Calculated properties

crystal & symmetry & case & functional & result \\
\hline
LiMnVO4 & Cmcm & gap: HSE06, wavelength: 589, thickness: 500 & an independent-particle absorption spectrum (r2SCAN+U, shifted to HSE06's gap) & calculated absorption onset offset E_onset − E_g 0.09 eV; polarization anisotropy of the absorption onset 0.02 eV; absorption coefficient at 589 nm 0.00 per μm; photovoltaic efficiency limit for an absorber thickness of 500 nm 0.8 %; optical constant n at 589 nm 2.18; birefringence (λ = 589 nm) 0.095 \\
natisite-type Li2TiSiO5 & - & gap: HSE06, wavelength: 589, thickness: 500 & an independent-particle absorption spectrum (r2SCAN, shifted to HSE06's gap) & calculated absorption onset offset E_onset − E_g 0.51 eV; polarization anisotropy of the absorption onset 0.54 eV; absorption coefficient at 589 nm 0.00 per μm; photovoltaic efficiency limit for an absorber thickness of 500 nm 0.0 %; optical constant n at 589 nm 1.83; birefringence (λ = 589 nm) 0.090 \\
CsMgP & P4/nmm & gap: HSE06, wavelength: 589, thickness: 500 & an independent-particle absorption spectrum (r2SCAN+rVV10, shifted to HSE06's gap) & calculated absorption onset offset E_onset − E_g 0.25 eV; polarization anisotropy of the absorption onset 0.94 eV; absorption coefficient at 589 nm 0.23 per μm; photovoltaic efficiency limit for an absorber thickness of 500 nm 13.2 %; optical constant n at 589 nm 2.73; birefringence (λ = 589 nm) 0.092 \\
Pb2ZrVO6 & I4mm & gap: HSE06, wavelength: 589, thickness: 500 & an independent-particle absorption spectrum (r2SCAN+U, shifted to HSE06's gap) & calculated absorption onset offset E_onset − E_g 0.16 eV; polarization anisotropy of the absorption onset 0.01 eV; absorption coefficient at 589 nm 0.00 per μm; photovoltaic efficiency limit for an absorber thickness of 500 nm 1.1 %; optical constant n at 589 nm 2.36; birefringence (λ = 589 nm) 0.056 \\
LaScSe3 & Pnma & gap: HSE06, wavelength: 589, thickness: 500 & an independent-particle absorption spectrum (r2SCAN+rVV10, shifted to HSE06's gap) & calculated absorption onset offset E_onset − E_g 0.17 eV; polarization anisotropy of the absorption onset 0.13 eV; absorption coefficient at 589 nm 0.00 per μm; photovoltaic efficiency limit for an absorber thickness of 500 nm 14.1 % \\
HfTi2N3Br3 & Pmmn & gap: HSE06, wavelength: 589, thickness: 500 & an independent-particle absorption spectrum (PBE, shifted to HSE06's gap) & calculated absorption onset offset E_onset − E_g 0.02 eV; polarization anisotropy of the absorption onset 1.78 eV; absorption coefficient at 589 nm 5.87 per μm; photovoltaic efficiency limit for an absorber thickness of 500 nm 31.0 % \\
Na3PSe2S2 & P21212 & gap: G0W0, wavelength: 365, thickness: 500 & an independent-particle absorption spectrum (r2SCAN, shifted to G0W0's gap) & calculated absorption onset offset E_onset − E_g 0.97 eV; optical constant n at 365 nm 2.21; birefringence (λ = 365 nm) 0.030 \\
CaCdB2O5 & Pc & gap: HSE06, wavelength: 589, thickness: 500 & an independent-particle absorption spectrum (r2SCAN, shifted to HSE06's gap) & calculated absorption onset offset E_onset − E_g 0.40 eV; polarization anisotropy of the absorption onset 0.60 eV; absorption coefficient at 589 nm 0.00 per μm; photovoltaic efficiency limit for an absorber thickness of 500 nm 0.0 %; V_d 54.7 \\
K2Cu2TiSe4 & P222 & gap: HSE06, wavelength: 589, thickness: 500 & an independent-particle absorption spectrum (r2SCAN, shifted to HSE06's gap) & calculated absorption onset offset E_onset − E_g 0.48 eV; polarization anisotropy of the absorption onset 0.12 eV; absorption coefficient at 589 nm 0.00 per μm; photovoltaic efficiency limit for an absorber thickness of 500 nm 13.2 %; optical constant n at 589 nm 2.83; birefringence (λ = 589 nm) 0.480 \\
La2SeS2 & Pnma & gap: G0W0, wavelength: 589, thickness: 500 & an independent-particle absorption spectrum (r2SCAN, shifted to G0W0's gap) & calculated absorption onset offset E_onset − E_g 0.57 eV; optical constant n at 589 nm 2.86; birefringence (λ = 589 nm) 0.075 \\
ZrIBr & P21/m & gap: HSE06, wavelength: 589, thickness: 500 & an independent-particle absorption spectrum (r2SCAN+rVV10, shifted to HSE06's gap) & calculated absorption onset offset E_onset − E_g 0.15 eV; polarization anisotropy of the absorption onset 0.29 eV; absorption coefficient at 589 nm 12.76 per μm; photovoltaic efficiency limit for an absorber thickness of 500 nm 18.7 %; optical constant n at 589 nm 3.19; birefringence (λ = 589 nm) 1.095 \\
Cs2SiH2Br4 & I4/mmm & gap: G0W0, wavelength: 589, thickness: 500 & an independent-particle absorption spectrum (r2SCAN+rVV10, shifted to G0W0's gap) & calculated absorption onset offset E_onset − E_g 0.64 eV; optical constant n at 589 nm 1.64; birefringence (λ = 589 nm) 0.088 \\